Simulation summary

According to optB88-vdW, Pd2AuSn in P4/mmm, No. 123 has a bulk modulus B_0 of 138 GPa.
At the r2SCAN+D3(BJ) level, selenious anhydride in P2_12_12_1, No. 19 (at p = 2 GPa) (remark: doubtful) shows a conduction-band effective mass of 0.78 m_e.
According to TPSS, Mg2PbSnS4 in P2/m, No. 10 has a hole effective mass m_h* harmonically averaged over directions of 0.343 m_e.
According to DFT (PBEsol), Hf4Pd5In in P4/mmm, No. 123 has an atomic volume of 17.7 A^3/atom.